{"compound": "InAs3O9", "space_group": "#9", "method": "r²SCAN", "remark": "without LO-TO splitting", "top zone-centre optical mode [1/cm]": 1007}
{"compound": "Ru2AuO3F6", "space_group": "#8", "method": "r²SCAN", "remark": "has imaginary modes; without LO-TO splitting", "top zone-centre optical mode [1/cm]": 824}